DFT results

wurtzite GaN [P63mc], interstitial F, charge 0, spin 1/2, about Cs symmetry, nucleus: Ga with 4 N at 1.95 Å, 1.95 Å from the atom with the most spin, mean of 2 alike by PBEsol on HSE06 geometries (remark: this charge is never the stable one) → ⁶⁹Ga quadrupolar coupling constant C_Q 16.5 MHz, atomic spin population (Voronoi partitioning) -0.004 electrons
beta-Ga2O3, defect pair of interstitial O and interstitial O, charge +1, spin 1/2, about C1 symmetry, nucleus: Ga with 6 O at 1.92 to 2.08 Å, 2.94 Å from the atom with the most spin by HSE06 (remark: this charge is never the stable one) → ⁶⁹Ga quadrupolar coupling constant C_Q -12.8 MHz, electric field gradient asymmetry parameter 0.69, atomic spin population (Voronoi partitioning) -0.002 electrons, s contribution to the site's PAW-sphere spin magnetisation -0.001 electrons, N_p↑ − N_p↓ in the atom's PAW sphere -0.002 electrons